TaK3SeTe3 in R3m was studied in PBEsol, where its mean electron mass equals 0.94 electron masses.